SiO2 on strained Si0.75Ge0.25(110), lattice-matched in-plane to Si, Si dangling bond (backed by three Si, a centre of the Pb family) with N in place of the Si near the interface, in the Si0.75Ge0.25, 1.0 Å away from interface 1 by HSE06 (remark: one site in one model; one charge is only metastable; this method missed its lab check) → ε(0/-2) − E_VBM, Si0.75Ge0.25 1.60 eV
Ni on Si's site near the interface of pseudomorphic Si0.75Ge0.25 on Si(001), 2.1 Å into the Si0.75Ge0.25 from interface 1, at a site bonded to 4 Si by TASK (remark: one site in one model) → ε(0/-1) − E_VBM, Si0.75Ge0.25 0.30 eV, ε(-1/-2) − E_VBM, Si0.75Ge0.25 0.73 eV
vacancy on the Ge site near the interface of HfO2/SiO2 on Si0.75Ge0.25(001) pseudomorphic to Si, 4.5 Å into the Si0.75Ge0.25 from interface 4, the lower (001) face of Si0.75Ge0.25 against SiO2, site bonded to 1 Ge + 3 Si by TASK (remark: one site in one model; a nearby site is lower; a lower state of another sort isn't counted; not converged with the cell's size; the same calculation in HSE06 missed its lab check) → ε(0/-1) − E_VBM, Si0.75Ge0.25 0.37 eV, ε(-1/-2) − E_VBM, Si0.75Ge0.25 0.49 eV